Compound	Space group	Theory	Formation energy per atom [eV/atom]
CuSi2O5	P2/m	r²SCAN+U+rVV10	-2.46
MgSn2(BO3)2(CO3)2	R-3, rhombohedral	r²SCAN+rVV10	-2.07
half-Heusler ScRhTe	-	DFT (r2SCAN)	-1.20
ScPd7	I4/mmm, tetragonal	DFT (r2SCAN)	-0.46